Simulation summary

With HSE06 on r²SCAN geometries, we obtain for Si3Ge (P-4m2) with Bi on 6.25% of the Ge sites (7.5×10²⁰ cm⁻³) (ordered alloy, periodic array of neutral dopants, at the undoped r2SCAN lattice, no spin-orbit coupling) (remark: not checked against measurements) a relative band velocity at EF (doped/undoped, with the dopant-array band-folding correction) of 1.02, a spectral weight of the unfolded band at the Fermi surface of 89 %, a Bi-derived fraction of the band at the Fermi level EF of 6.8 % and a percentage contribution of the replaced atom to the undoped band at the Fermi level of 1.7 %. With harmonic transition-state theory on r²SCAN+rVV10//rev-vdW-DF2, we obtain for the reaction AlH(Cp)* → AlH* + (Cp)* on Al-terminated θ-CuAl2(001) (remark: the same calculation in rev-vdW-DF2 missed its lab check on barriers) a log10(kf/s⁻¹) at 200 °C of 8.6, a log10(kf/s⁻¹) at 300 °C of 9.2, a log10(kf/s⁻¹) at 400 °C of 9.7 and a log10(k_rev/s⁻¹) at 300 °C, per site at unit coverages of 8.7. With r²SCAN+rVV10, we obtain for a surface Al atom (bonded to 3 O, and to C of the adsorbate; 0.6 Å above the adsorbate-free surface's top heavy atom) beside reacted AlHMe2 (split into CH3Al (on O), H (on Al) and CH3 (on Al)) on clean α-Al2O3(0001) (at a coverage of 0.73/nm²) (remark: other products may be lower) a smallest bond length d(Al–O) of 1.73 Å, a maximum bond distance r_max(Al–O) of 1.88 Å and an aluminum–carbon bond distance to the adsorbate of 1.95 Å. With binary-encounter-Bethe (BEB) theory on Hartree-Fock orbitals with an ωB97M-V threshold, we obtain for gaseous GeCl(NH2)2 (name: diamidochlorogermanium) (remark: not checked against measurements) a total cross section for ionization by electron impact at 70 eV of 11.3 Å², a total cross section for ionization by electron impact at 100 eV of 10.9 Å², a total cross section for ionization by electron impact at 200 eV of 8.55 Å², a total cross section for ionization by electron impact at 500 eV of 4.96 Å² and a total cross section for ionization by electron impact at 1000 eV of 2.99 Å². Calculations on zb-AlN:La with La on 25% of cation sites (zero stress, one Al36La12N48 special quasirandom structure (SQS)) with r2SCAN meta-GGA (remark: not checked against measurements) yield an a-axis lattice parameter of 4.660 Å. With scalar-relativistic LDA, we obtain for an isolated neutral Ar–Xe atom pair (lowest-energy state found, with respect to the isolated atoms) (remark: the same calculation in r2SCAN missed its lab check on noble gases' repulsion below 80 eV) an interatomic potential energy U(r) at r = 0.6 Å of 997.3 eV, an interatomic potential energy U(r) at r = 0.7 Å of 604.3 eV, an interatomic potential energy U(r) at r = 0.8 Å of 392.9 eV, an interatomic potential energy U(r) at r = 0.9 Å of 266.3 eV, an interatomic potential energy U(r) at r = 1 Å of 185.6 eV and an interatomic potential energy U(r) at r = 1.1 Å of 130.8 eV. With HSE06 hybrid DFT, we obtain for Al-site Si in AlN (aluminum nitride) (most stable geometry for each charge state) (remark: a charge isn't stable at this strain; not checked against measurements) a (+1/-1) charge transition level above the VBM at +2% biaxial strain in the (001) plane of 5.231 eV. With r2SCAN meta-GGA, we obtain for the (212) twin boundary in rutile SnO2 a distance from the center of the largest interstitial hole to the nearest nucleus of 2.21 Å. Calculations on the bond scission of adsorbed SiH2OCH3 that gives CH3O* and SiH2* on the Si-terminated (10-12) surface of TaSi2 with harmonic transition-state theory on RPBE//rev-vdW-DF2 yield a log10(k_rev/s⁻¹) at 300 °C, per site at unit coverages of 9.0. Calculations on an O atom (of a hydroxyl; neighbours Zn at 1.98 Å (which has 4 O), Zn at 2.05 Å (4 O), Zn at 2.06 Å (4 O); H at 0.989 Å; 0.99 Å from the defect) at interstitial H (charge +1; as a hydroxyl; nearest metals Zn at 2.3 Å, Zn at 2.4 Å, Zn at 2.8 Å, In at 2.9 Å and Zn at 2.9 Å) in non-crystalline In–Ga–Zn oxide with [In]:[Ga]:[Zn] = 4:2:3 with r²SCAN with a full core hole (remark: such values missed their lab check; a learned potential made the glass) yield an E_onset(with defect) − E_onset(without defect) for the same atom's O K-edge absorption of 1.50 eV and a change in oxygen K-edge X-ray absorption centroid energy from that of the same atom without the defect of 0.74 eV. With a mean-field microkinetic model on rev-vdW-DF2 (worse than guessing on published processes), we obtain for ruthenium thermal ALD on the Ru(0001) surface by alternating Ru(CHD)(CO)3 and O3 pulses (doses: 10 Pa for 2 s then 100 Pa for 10 s, with 5 s purges, chd: 1,3-cyclohexadiene) (remark: this model missed its lab check; the model has no sink for the precursor's carbon, so any that stays limits growth; rests on which adsorbates are assumed to crowd each other; the precursor may go on decomposing, so the real window may end far lower; the film may be impure; by-products leave only because the model's crowding weakens their binding) a T_min of the ALD window (scan range 50–400 °C) of 50 °C. With HSE06 on r²SCAN geometries, we obtain for an O atom (bonded to 1 In, 1 Ga and 1 Zn; 3.90 Å from the defect) at interstitial H (charge -1; as a hydroxyl; nearest metals In at 2.5 Å, In at 2.7 Å, Zn at 2.8 Å, In at 2.8 Å and In at 3.1 Å) in low-density amorphous InGaZnO4 (5.24 g/cm³) (remark: such values missed their lab check; a learned potential made the glass; metals trap two of the electrons, and in HSE06 such forms are almost never as stable as charge +1; includes a lasting rearrangement of the glass; the sign means little, as η is near 1) a ¹⁷O quadrupole coupling constant (C_Q) of 5.53 MHz. Calculations on B-site Ta in BN (boron nitride) [No. 216] with HSE06 hybrid DFT (remark: spin-orbit coupling matters here, and is left out; less sure for a partly filled d or f shell; the host's gap may be too narrow) yield a (2+/+) level relative to the valence band maximum of 2.45 eV, a (2+/+) level's depth below the conduction band minimum of 3.34 eV, a (+/0) level relative to the valence band maximum of 3.93 eV and a (+/0) level's depth below the conduction band minimum of 1.86 eV. Calculations on antipolar orthorhombic (Pbca) Hf0.5Zr0.5O2 co-doped with 12.5 cat.% Y and 12.5 cat.% Ta (zero stress, one Hf12Zr12Y4Ta4O64 special quasirandom structure (SQS)) with r2SCAN meta-GGA (remark: not checked against measurements) yield a calculated energy gap (counting any defect levels) of 3.98 eV. With optB88-vdW//rev-vdW-DF2, we obtain for MoO(NH3)(OH)(ad) → MoO(NH2)(OH)(ad) + H(ad) on β-Mo2N(001) (Mo/N-terminated) (remark: the same calculation in rev-vdW-DF2 missed its lab check; the barrier may be too low, as DFT didn't follow the whole path) an activation energy from the adsorbed reactant of 1.13 eV. With scalar-relativistic LDA, we obtain for an isolated neutral H–F atom pair (lowest-energy state found, with respect to the isolated atoms) (remark: not checked against measurements) an interatomic potential energy U(r) at r = 0.05 Å of 1930.8 eV, an interatomic potential energy U(r) at r = 0.07 Å of 1246.1 eV, an interatomic potential energy U(r) at r = 0.1 Å of 759.1 eV, an interatomic potential energy U(r) at r = 0.125 Å of 543.7 eV, an interatomic potential energy U(r) at r = 0.15 Å of 405.6 eV and an interatomic potential energy U(r) at r = 0.2 Å of 241.0 eV.